Simulation summary

We ran DFT (r2SCAN) on Ra3Y2MoO9 [P-3m1] and found that its m* of holes parallel to the (001) plane is 2.5 m_e and its hole effective mass along [001] is 14 m_e. When SnGeO$_{4}$ [I4$_{1}$md, tetragonal] is calculated with DFT (r2SCAN), the m* of holes parallel to the (001) plane is 1.3 m_e and the hole effective mass along [001] is 2.1 m_e. We ran DFT (r2SCAN) on Ba$_{7}$Sc$_{7}$F$_{34}$ [C2/m, monoclinic] and found that its m$_{h}$* along b is 15 m_e. We ran DFT (r2SCAN) on Sr$_{2}$Bi$_{2}$O$_{2}$S$_{3}$ [C2/m, monoclinic] and found that its effective mass of holes at 15° to the bc-plane normal is 0.32 m_e, its m$_{h}$* along b is 0.67 m_e and its hole effective mass at 15° from the c axis is 1.7 m_e. When Rb$_{4}$IrO$_{4}$ [C2/m, monoclinic] is calculated with DFT (r2SCAN), the effective hole mass parallel to a is 8.8 m_e and the m$_{h}$* along b is 19 m_e. When K$_{3}$Ba$_{2}$OsO$_{6}$ [C2/m, monoclinic] is calculated with DFT (r2SCAN), the effective hole mass parallel to a is 2.9 m_e. We ran r2SCAN+rVV10 on Cs2Li2PuS4 [C2/m] and found that its m$_{h}$* along b is 0.68 m_e, its m$_{h}$* (8° from a) is 3.4 m_e and its hole effective mass at 8° from the normal to the ab plane is 24 m_e. When C$_{15}$H$_{17}$ClCuN$_{2}$O$_{2}$ [P$\bar{1}$, triclinic] is calculated with r2SCAN+rVV10, the m$_{h}$* along [10$\bar{1}$] is 18 m_e and the m$_{h}$* at 28° from [101] is 19 m_e. When BaAl$_{2}$Ge$_{2}$O$_{8}$ [C2/c, monoclinic] is calculated with DFT (r2SCAN), the m$_{h}$* at 5° from [10$\bar{1}$] is 5.9 m_e and the hole effective mass at 25° from the normal to the ab plane is 22 m_e. When AgSb2 [P21/c] is calculated with r2SCAN+rVV10, the m$_{h}$* (11° from a) is 0.20 m_e, the m$_{h}$* along b is 0.28 m_e and the hole effective mass at 11° from the normal to the ab plane is 0.68 m_e. When orthorhombic rhenium hexafluoride is calculated with r2SCAN+rVV10, the m$_{h}$* along b is 18 m_e, the effective hole mass parallel to a is 29 m_e and the hole effective mass along [001] is 30 m_e. When C$_{12}$H$_{24}$Ba$_{2}$Cl$_{2}$N$_{4}$NiO$_{18}$ [P$\bar{1}$, triclinic] is calculated with r2SCAN+U+rVV10, the hole effective mass at 2° from the c axis is 7.0 m_e.